Simulation summary

- Cs2LuGaO4 (space group P1): r2SCANh formation energy -2.42 eV/atom
- GaAs5 (space group Pbam): r2SCAN+rVV10 shear modulus 16 GPa, Young's modulus 40 GPa
- BaPd5Sb4 (space group P4/n): r2SCAN meta-GGA volume 24.3 Å³/atom
- La3Ga5HfO14 (space group P321), temperature: 300: Boltzmann equation in PET-MAD, on a structure that the potential relaxed and DFT didn't mean lattice thermal conductivity at 300 K by the Boltzmann equation in a learned potential 1.51 W/(m K), lattice thermal conductivity in its best direction at 300 K by the Boltzmann equation in a learned potential 2.00 W/(m K), lattice thermal conductivity in its worst direction at 300 K by the Boltzmann equation in a learned potential 1.26 W/(m K), ratio of the best direction's lattice thermal conductivity to the worst's at 300 K by the Boltzmann equation in a learned potential 1.59, mean lattice thermal conductivity with one isotope of each element at 300 K by the Boltzmann equation in a learned potential 1.52 W/(m K), mean width of the phonons, as a share of their frequency, at 300 K by the Boltzmann equation in a learned potential 3.09 %
- Na2NiHfO4 (space group P2/m): r2SCAN+U density 6.36 g/cm³, energy above competing phases 40 meV/atom
- KYTe2 (space group R-3m): r2SCAN meta-GGA electron mass in the lightest direction 0.45 mₑ, electron mass in the heaviest direction 0.81 mₑ, density-of-states mass of the electrons 1.47 mₑ, electrons' distance to the next band at their edge 1.99 eV, electrons' least distance to the next band, among the states near their edge 1.77 eV, distance from the electrons' edge to the other spin's 0.00 eV
- PbTa2O6 (lead metatantalate) (space group Pnma): r2SCAN meta-GGA formation energy -2.77 eV/atom
- GaHfNbO6 (space group Pna2_1): HSE06 hybrid DFT net magnetic moment 0.00 μB/atom
- Au3ZnGa3 (space group R3m): DFT (PBEsol) volume 17.7 Å³/atom
- NaCd2InS4 (space group I-42m), (102) face: r2SCAN meta-GGA ionization energy 5.83 eV
- KTa2RuSe3 (space group P21/m): vdW-DF3-opt2 density 7.66 g/cm³, energy above competing phases 108 meV/atom, states at Fermi level 0.24 per eV per atom
- Li2TiS3 (space group R-3): HSE06 hybrid DFT electronic permittivity 8.18, lowest optical vibration at Γ 115 cm⁻¹, highest vibration at Γ, with the longitudinal shift 447 cm⁻¹, static birefringence 3.00, lowest polar vibration 124 cm⁻¹